First-principles data

At the HSE06 level, PbSnTe2 [P4/mmm] shows a calculated smallest direct gap of 0.28 eV.
At the HSE06 level, alpha-H2Mg shows a calculated smallest direct gap of 5.79 eV.
According to r2SCANh, CrTiMoO6 [P42nm] has a calculated smallest direct gap of 1.21 eV and a crystal density of 5.17 g/cm³.
According to HSE06, BaIrO5 [P-1] has a calculated smallest direct gap of 1.49 eV.
At the HSE06 level, Au3Bi2Cs3 [P2_1/m] shows a calculated smallest direct gap of 1.54 eV and a bandgap calculated with spin–orbit coupling (SOC) of 1.52 eV.
At the HSE06 level, BiFrPo2 [R-3m] shows a calculated smallest direct gap of 0.98 eV and a bandgap calculated with spin–orbit coupling (SOC) of 0.00 eV.
At the HSE06 level, CoO4Zn3 [P3m1] shows a calculated smallest direct gap of 2.05 eV, a crystal density of 5.54 g/cm³ and a signed distance to the hull of all other phases (positive above) of 3 meV atom⁻¹.
According to r²SCAN, BaO [P-43m] has a calculated smallest direct gap of 1.48 eV. Experiment gives BaO (NaCl type, Fm-3m) a smallest direct gap of 3.98 eV (single crystal, 2 K, direct gap at X point).
According to r2SCANh, monoclinic MoO6Sm2 (remark: 4f levels left out) has a calculated smallest direct gap of 3.32 eV and a bandgap calculated with spin–orbit coupling (SOC) of 3.29 eV.
According to r²SCAN, AlSi3N5 [P63] has a calculated smallest direct gap of 2.58 eV.
At the HSE06 level, Fe4AlGeO8 [P213] shows a calculated smallest direct gap of 2.24 eV.
At the HSE06 level, Ag3Bi2CsRb2 [R-3m] shows a calculated smallest direct gap of 1.77 eV and a bandgap calculated with spin–orbit coupling (SOC) of 1.34 eV.
According to HSE06, MgO6Y2Zr [R3] has a calculated smallest direct gap of 6.28 eV.
At the HSE06 level, BO5RuY [P-1] shows a calculated smallest direct gap of 1.44 eV.
At the HSE06 level, Sc2CHF [P-3m1] shows a calculated smallest direct gap of 1.96 eV.
At the HSE06 level, B3Be3MgO18P3Ti [P31c] shows a calculated smallest direct gap of 4.43 eV, a crystal density of 2.79 g/cm³ and a signed distance to the hull of all other phases (positive above) of 73 meV atom⁻¹.
According to HSE06, Ba3Nb2O12Re2 [Pn-3m] has a calculated smallest direct gap of 0.69 eV and a crystal density of 7.50 g/cm³.
At the HSE06 level, N5P3 [P2_1/c] shows a calculated smallest direct gap of 4.47 eV.
At the r2SCAN+rVV10 level, Ca2SnS4 [I-42d] (no spin) shows a calculated smallest direct gap of 2.35 eV.
At the r2SCAN+U level, O5Sb2 [C2/c] shows a calculated smallest direct gap of 1.40 eV.
At the r2SCAN+rVV10 level, BHMg2O4 [Ama2] shows a calculated smallest direct gap of 4.71 eV.
At the r²SCAN level, ZnAuF3 [P42/mmc] shows a calculated smallest direct gap of 2.92 eV.
At the r2SCAN+U level, MgMoO3 [Pnma] shows a calculated smallest direct gap of 1.34 eV.
According to r2SCAN+rVV10, MgTe3Zr [P6_3/mmc] has a calculated smallest direct gap of 0.20 eV.
According to r2SCAN0, BaCl4Li2 [I422] has a calculated smallest direct gap of 7.57 eV, a crystal density of 2.79 g/cm³ and a signed distance to the hull of all other phases (positive above) of 53 meV atom⁻¹.
At the HSE06 level, AlO4Os [C2/m] shows a calculated smallest direct gap of 1.59 eV.
According to HSE06, In2O7Ti2 [C2/m] has a calculated smallest direct gap of 4.86 eV and a bandgap calculated with spin–orbit coupling (SOC) of 4.86 eV.
At the r²SCAN level, Ba3HfSe5 [C2/c] shows a calculated smallest direct gap of 1.76 eV.
At the r2SCAN+U+rVV10 level, Fe2MnO4 [R3m] shows a calculated smallest direct gap of 1.04 eV.
According to HSE06, CdFe2Te4 [I-42m] has a calculated smallest direct gap of 1.24 eV and a bandgap calculated with spin–orbit coupling (SOC) of 1.00 eV.
At the r2SCAN+U level, Co2GaF7 [P21212] shows a calculated smallest direct gap of 3.59 eV.
At the HSE06 level, Ni4O8Zn [R-3m] shows a calculated smallest direct gap of 1.57 eV, a crystal density of 5.19 g/cm³ and a signed distance to the hull of all other phases (positive above) of 190 meV atom⁻¹.